First-principles data

formula	space group	system	theory	remark	result
AlN	-	point defect C(N), charge 0, spin 1/2, about Cs symmetry, nucleus: Al with 4 N at 1.89 to 1.91 Å, 2.98 Å from the atom with the most spin	HSE06	the isotropic part lacks core polarization	principal ²⁷Al hyperfine value (smallest in size) 3.47 MHz; principal ²⁷Al hyperfine value (middle in size) 3.57 MHz; principal ²⁷Al hyperfine value (largest in size) 4.58 MHz
polar Pca2₁ phase of ZrO2 with 3.12 cat.% In and 3.12 cat.% Ta	-	zero external stress, random alloy modelled by one Zr30InTaO64 SQS	r2SCAN+rVV10	-	effective coordination number of O 3.4; mean bond length of O 2.142 Å
C2 adsorbed on Si-terminated IrSi(011) (axes b < a < c)	-	-	r2SCAN+rVV10//rev-vdW-DF2	the same calculation in rev-vdW-DF2 missed its lab check	formation energy (against CH4(g) and H2(g)) 4.69 eV
TS of the protolysis WO2Cl2(g) + N2H4(g) → WO2(NH2NH)Cl(g) + HCl(g)	-	on the S = 0 spin surface	ωB97X-D3(BJ)	-	W-Cl distance (breaking bond) 2.98 Å; W-Cl Mayer bond order (breaking bond) 0.24; H-N distance (breaking bond) 1.43 Å; H-N Mayer bond order (breaking bond) 0.26; W-N distance (forming bond) 2.06 Å; W-N Mayer bond order (forming bond) 1.08
the Lu vacancy on Lu/Si-terminated CrB-type LuSi(001)	-	ideal cut	r2SCAN + transition-state theory with r2SCAN vibrations	this method missed its lab check on pure metals' adatoms; a lower path may exist; this ideal face wouldn't be stable in equilibrium	log10 of the defect's own diffusion coefficient in cm²/s at 300 °C (across [100]) -27.3; log10 of the surface mass-transport diffusivity δD in cm³/s at 100 °C (across [100], stoichiometric crystal) -63.0; log10 of the surface mass-transport diffusivity δD in cm³/s at 300 °C (across [100], stoichiometric crystal) -44.1; log10 of the surface mass-transport diffusivity δD in cm³/s at 400 °C (across [100], stoichiometric crystal) -38.9
amorphous 2:1:1 indium-gallium-zinc oxide	-	O atom (bonded to 2 In and 2 Ga at 1.88 to 2.41 Å), sample 3, generated by quenching, no defect introduced	r²SCAN	such values missed their lab check; a learned potential made the glass	quadrupole coupling C_Q of ¹⁷O -3.75 MHz; field-gradient asymmetry η 0.42
In4PtSr	Cmcm	r2SCAN-optimized geometry with lattice parameters a < c < b	GGA-PBEsol	-	ballistic conductance per area (across the (001) plane) 0.405 ×10¹⁵ S/m²; ballistic conductance per area (across the (100) plane) 0.495 ×10¹⁵ S/m²; ballistic conductance per area (across the (010) plane) 0.340 ×10¹⁵ S/m²; ballistic conductance per area (across the (110) plane) 0.486 ×10¹⁵ S/m²; ballistic conductance per area (across the (101) plane) 0.473 ×10¹⁵ S/m²; ballistic conductance per area (across the (011) plane) 0.408 ×10¹⁵ S/m²
CpH adsorbed on Cu(111)	-	-	RPBE//rev-vdW-DF2	the same calculation in rev-vdW-DF2 missed its lab check	adsorption energy (negative if bound) 0.63 eV; formation energy (against CH4(g) and H2(g)) 7.13 eV
pre-reaction complex of the gas-phase protolysis GaF3 + HCOOH → Ga(HCOO)F2 + HF	-	total electron spin 0	r2SCAN-D4//ωB97X-D3(BJ)	not checked against measurements	enthalpy at 298 K relative to the separated reactants -152.1 kJ/mol
Ge–Zr pair (neutral atoms, isolated)	-	lowest-energy electronic solution found, classical scattering integral over the repulsive part of the pair potential, Zr impact on Ge at rest, energy as E_lab	scalar-relativistic r2SCAN	not checked against measurements	nuclear stopping cross section (at 226 eV) 488 eV Å²; nuclear stopping cross section (at 677 eV) 899 eV Å²; nuclear stopping cross section (at 2256 eV) 1610 eV Å²; nuclear stopping cross section (at 6768 eV) 2590 eV Å²
clean (100) surface of TiN	-	Si atom (bonded to H and 3 N, and to N of the surface) of intact adsorbed SiH(NMe2)3, adsorbate coverage of 0.86 per nm²	r2SCAN on r2SCAN+rVV10 geometries	-	Bader charge of Si (ground state) 2.98 e
cyclo[C(C(CH)(CH3))CHCHC(CH3)(O)CHCH] adsorbed on Ru(10-11)	-	-	rev-vdW-DF2	-	net Bader charge on the adsorbate -1.28 e; work function change on adsorption (one adsorbate per 1.59 nm²) -0.87 eV; highest harmonic wavenumber of the adsorbate 3034 cm-1